compound  system  functional  remark  E_seg^FS, interstitial solute from bulk RuAl to the TiN fracture surface (negative = bound) [eV]
interstitial H at the RuAl(110)/Ti-terminated TiN(111) interface  one impurity atom per 1.64 nm², near-coincidence match of 13:21 surface cells, in-plane rotation 11.3°, misfit accommodated by straining TiN 1.7% and -1.2%  r²SCAN  not checked against measurements; an idealized interface, with no sites tried inside the TiN; the conductor would break within itself first  -1.68